Calculated properties

formula, space group, case, method, remark, highest phonon wavenumber at q = 0 (without LO–TO splitting) [1/cm]
CaTi2Pt2, I4/mmm, on the lattice of CaZr2Pt2, r²SCAN, without LO-TO splitting, 233